Computed values

InGaZnO4 (amorphous, quench rate = 270 K/ps), O atom (of a hydroxyl; neighbours Zn at 2.08 Å (which has 4 O), In at 2.22 Å (6 O), In at 2.25 Å (6 O); H at 0.971 Å; 0.97 Å from the defect) at interstitial H (charge +1; as a hydroxyl; nearest metals In at 2.7 Å, Zn at 2.8 Å, In at 2.8 Å, In at 3.1 Å and In at 3.1 Å) by r2SCAN ΔSCF (remark: a learned potential made the glass; includes a lasting rearrangement of the glass; without the cell's charged background, about 0.2 eV higher per unit of positive charge) => core-electron binding energy shift ΔCEBE of O 1s from the O mean in the defect-free film 1.48 eV